DFT results

tetragonal VS (vanadium(II) sulfide) (I4_1md, no. 109), cell parameters taken from NbS by PBEsol+DMFT => max. long-lived d moment (PM state) 1.030 μ_B, maximum equal-time d-shell moment 2.196 μ_B, ratio of the quasiparticle effective mass to the band mass 2.100
monoclinic TiMnTe4 (C2/m, no. 12), at 6 gigapascals by PBEsol+DMFT => max. long-lived d moment (PM state) 3.136 μ_B, maximum equal-time d-shell moment 3.366 μ_B
WC-type MoN (P-6m2) by PBEsol+DMFT => max. long-lived d moment (PM state) 0.098 μ_B, maximum equal-time d-shell moment 1.699 μ_B, ratio of the quasiparticle effective mass to the band mass 1.115
tetragonal Mg2ZrNi4Ge (P4/mmm, no. 123) by PBEsol+DMFT => max. long-lived d moment (PM state) 0.070 μ_B, maximum equal-time d-shell moment 0.965 μ_B, ratio of the quasiparticle effective mass to the band mass 1.203
cubic TiRhCoGa (F-43m, no. 216) by PBEsol+DMFT (remark: not the ground state) => max. long-lived d moment (PM state) 0.581 μ_B, maximum equal-time d-shell moment 1.548 μ_B, ratio of the quasiparticle effective mass to the band mass 1.791
tetragonal HfTiNbSn (P4mm, no. 99), biaxially strained by -1.6% in the (001) plane by PBEsol+DMFT => max. long-lived d moment (PM state) 0.119 μ_B, maximum equal-time d-shell moment 1.723 μ_B, ratio of the quasiparticle effective mass to the band mass 1.101
tetragonal Mn3Au4In (I4/mmm, no. 139) by PBEsol+DMFT (remark: not the ground state) => max. long-lived d moment (PM state) 3.810 μ_B, maximum equal-time d-shell moment 3.905 μ_B
tetragonal AuCu2GaS4 (I-42m, no. 121), +2% biaxial strain in (001), no Poisson relaxation by PBEsol+DMFT => max. long-lived d moment (PM state) 0.018 μ_B, maximum equal-time d-shell moment 0.410 μ_B, ratio of the quasiparticle effective mass to the band mass 1.006
rhombohedral Ni2CrAl3O8 (R-3m, no. 166) by PBEsol+DMFT => max. long-lived d moment (PM state) 2.974 μ_B, maximum equal-time d-shell moment 3.124 μ_B
cubic Ba2FePbO6 (Fm-3m, no. 225) by PBEsol+DMFT (remark: not the ground state) => max. long-lived d moment (PM state) 3.699 μ_B, maximum equal-time d-shell moment 3.868 μ_B
Zr2TiCu3 (P4/mmm) by PBEsol+DMFT => max. long-lived d moment (PM state) 0.454 μ_B, maximum equal-time d-shell moment 1.711 μ_B, ratio of the quasiparticle effective mass to the band mass 1.143
rhombohedral V3Si2C2N3 (R3m, no. 160) by PBEsol+DMFT => max. long-lived d moment (PM state) 1.564 μ_B, maximum equal-time d-shell moment 2.262 μ_B, ratio of the quasiparticle effective mass to the band mass 2.785